DFT results

Rb2KNaH4 (Cmcm, No. 63)
functional: r²SCAN
Rb 4p electron count per atom (filled states): 6.0
DOS-weighted average of E − E_VBM over occupied Rb 4p states: -10.53 eV
K 3p electron count per atom (filled states): 6.0
DOS-weighted average of E − E_VBM over occupied K 3p states: -13.76 eV
H 1s electron count per atom (filled states): 1.6
DOS-weighted average of E − E_VBM over occupied H 1s states: -0.70 eV

Cs2Na2CeO4 (C2/m, No. 12)
functional: r²SCAN
electron mass parallel to the b-axis: 24 m0

Zr2V3Si4 (P21/c, No. 14)
functional: r²SCAN
46 component of the elastic stiffness tensor in Voigt notation: -3.3 GPa

La2CoGe (P21/m, No. 11)
functional: r²SCAN
La–Co nearest-neighbor distance: 2.39 Å
Co–Ge nearest-neighbor distance: 2.47 Å

CrP (P-6m2)
functional: r²SCAN
rigidity modulus: 141 GPa
elastic modulus: 346 GPa
Poisson coefficient: 0.23
density: 5.70 g/cm³
bulk modulus B: 205 GPa
universal elastic anisotropy (A_U): 0.39
experimental value: CrP (Pnma): density = 5.49 g/cm³ (theoretical density)

RbYCdCl6 (P-31c, No. 163)
functional: r2SCAN+rVV10
average Rb Bader charge: 0.89 e
average Y Bader charge: 2.19 e
average Cd Bader charge: 1.24 e
average Cl Bader charge: -0.72 e

UMoO6 (P21/c)
functional: r²SCAN
effective mass of conduction electrons along a direction inclined 17° to the reciprocal lattice vector a*: 19 m0
effective mass of electrons at an angle of 17° to the crystallographic c axis: 28 m0

Mn2Fe3Ge (I41/amd, No. 141)
functional: r²SCAN
largest sphere-integrated spin magnetic moment: 3.20 μB